{"formula": "MgY3Ni8", "sg": "Cm, No. 8", "case": "V(Ni)⁰ (site 2 of 4), supercell size: 36 atoms", "xc": "r2SCAN", "density of states within about 0.4 eV of the Fermi energy [states/eV per atom]": 0.752}
{"formula": "NiO2F(110) slab", "sg": "C2221, No. 20", "case": "4.0 Å slab", "xc": "r2SCAN+SOC", "density of states within about 0.2 eV of the Fermi energy [states/eV per atom]": 0.281, "largest local magnetic moment (spin contribution) [Bohr magnetons]": 1.358, "largest magnitude of the atomic orbital moment μ_L [Bohr magnetons]": 0.070}
{"formula": "Cs2In2As2S", "case": "(110)-oriented slab, thickness ≈ 12 Å, indices referred to the ordered cell, Rb substituted for the outermost Cs", "xc": "HSE06", "theoretical minimum direct energy gap [eV]": 1.829}
{"formula": "SrPdF6(11-20) slab", "sg": "R-3m, No. 166", "case": "7.3 Å slab", "xc": "PBEsol", "electron affinity (EA) [eV]": 6.5}
{"formula": "YCu3P2(11-20) slab", "sg": "P-3m1, No. 164", "case": "7.9 Å slab", "xc": "PET-OMat-S (machine-learned potential)", "specific surface energy [J/m^2]": 0.9}
{"formula": "Mg2AgGaSeS3", "sg": "Cm, No. 8", "xc": "r2SCAN", "strong-absorption onset (α = 10 μm⁻¹) [eV]": 3.441, "optical reflectivity at a wavelength of 589 nm [%]": 17.49, "refractive index at 589 nm": 2.438, "extinction coefficient k at 589 nm": 0.000, "refractive index at 193 nm": 2.623, "extinction coefficient k at 193 nm": 1.435}
{"formula": "Pt4Pd5Zn4", "case": "(110)-oriented slab, thickness ≈ 14 Å, indices referred to the ordered cell, Ir substituted for the outermost Pt", "xc": "r2SCAN", "density of states within about 0.2 eV of the Fermi energy [states/eV per atom]": 0.594, "spin polarisation of the electronic states near the Fermi level [%]": -21.36, "largest local magnetic moment (spin contribution) [Bohr magnetons]": 1.050}
{"formula": "InSnSe3", "sg": "P-1", "case": "neutral Sn interstitial, 30-atom cell", "xc": "r2SCAN", "remark": "doubtful: the average over energy may be far from the value at the Fermi level itself, and can even change the other way", "density of states within about 0.4 eV of the Fermi energy [states/eV per atom]": 0.181}
{"formula": "Sc2GaAlN4", "sg": "I-4", "case": "neutral N interstitial, 32-atom cell, from the pure elements", "xc": "r2SCAN+D3(BJ)", "remark": "doubtful: it includes the strain energy of another functional's geometry", "defect formation enthalpy ΔH_f [eV]": 2.5}
{"formula": "iron chromium sulfide", "sg": "C2/m, No. 12", "xc": "MACE-MPA-0 (machine-learned potential)", "enthalpy of formation [eV per atom]": -0.6, "measured": "FeCr2S4 (daubreelite, Fd-3m): formation enthalpy -566.8 kJ/mol (298.15 K)"}
{"formula": "MgCuP(11-20) slab", "sg": "P63mc, No. 186", "case": "5.9 Å slab", "xc": "r2SCAN", "remark": "doubtful: the cells may differ in a second way, such as a distortion that only some of them made, so their differences needn't come from the stated change", "theoretical minimum direct energy gap [eV]": 1.558}
{"formula": "RuIr3", "sg": "P4/mmm", "case": "Au substituting for Ir (next to 8 Ir and 4 Ru), 1 in 24", "xc": "optB86b-vdW", "remark": "doubtful: it includes the strain energy of another functional's geometry", "substitution energy [eV]": 1.3}
{"formula": "Sr2ScPd7P3", "sg": "I-4m2, No. 119", "case": "V(P)⁰ (5-fold site), supercell size: 26 atoms", "xc": "r2SCAN", "average displacement of first-nearest-neighbor atoms away from the defect site [angstrom]": 0.065, "largest displacement of a host atom [angstrom]": 0.383}
{"formula": "TiMoReS6", "sg": "Cm, No. 8", "xc": "HSEsol", "theoretical band-gap energy [eV]": 0.0}
{"formula": "HfTiSnS6", "sg": "Cm", "xc": "r2SCAN", "average electron effective mass [m_0]": 0.70}
{"formula": "cubic magnesium germanide(110) slab", "case": "11.2 Å slab", "xc": "rSCAN", "ionization potential [eV]": 4.1}
{"formula": "Cu4ZnAl3", "sg": "Pmma, No. 51", "case": "V(Cu)⁰ (site 1 of 2), supercell size: 32 atoms", "xc": "rMS-RPBEl", "density of states within about 0.4 eV of the Fermi energy [states/eV per atom]": 0.212}
{"formula": "beta-As2Te3", "sg": "R-3m", "case": "Cr substituting for Te (3-fold site), 1 in 21", "xc": "rVV10", "substitution energy [eV]": 1.3}
{"formula": "Sc3ZrO6", "sg": "P21/m, No. 11", "case": "V(O)⁰ (site 2 of 6), supercell size: 40 atoms", "xc": "LDA", "density of states within about 0.4 eV of the Fermi energy [states/eV per atom]": 0.130}
{"formula": "InGaNSb(100) slab", "sg": "Pmn21, No. 31", "case": "5.7 Å slab", "xc": "r2SCAN", "specific surface energy [J/m^2]": 0.5}
{"formula": "Fe3Co4", "sg": "I4/mmm, No. 139", "xc": "EAM (force field)", "remark": "without LO-TO splitting", "highest-frequency Γ mode without LO–TO splitting [cm⁻¹]": 288}
{"formula": "Yb2CN2O2", "sg": "P-3m1, No. 164", "case": "S(N), substituted fraction x = 1/8", "xc": "HSE06", "remark": "doubtful: it includes the strain energy of another functional's geometry", "substitution energy [eV]": -0.4}
{"formula": "niobium oxide arsenate(100) slab", "sg": "P4/n, No. 85", "case": "16.5 Å slab", "xc": "PBEsol", "ionization potential [eV]": 7.8}
{"formula": "manganese hexafluorotitanate", "sg": "Fm-3m, No. 225", "xc": "HSE06", "magnetic moment [Bohr magnetons per atom]": 0.6}